{"compound": "dipotassium sodium hexafluoroaluminate", "space_group": "Fm3̄m, #225", "method": "PBEsol", "static permittivity": 7.1}
{"compound": "Ti2HfMoC4", "space_group": "C2/m", "system": "+1.2% uniaxial strain along [010]", "method": "rSCAN", "density of states within about 0.2 eV of the Fermi level [states/eV per atom]": 0.316}
{"compound": "barium lead zirconium oxide (BaPbZr₂O₆)", "space_group": "P4/mmm, #123", "method": "PBEsol", "remark": "doubtful: it includes the strain energy of another functional's geometry", "energy relative to the Amm2 structure [meV/atom]": 16.22}
{"compound": "TaSbS₅", "space_group": "I4mm, #107", "method": "SevenNet-l3i5 (machine-learned potential)", "remark": "without LO-TO splitting", "top optical phonon [cm⁻¹]": 424}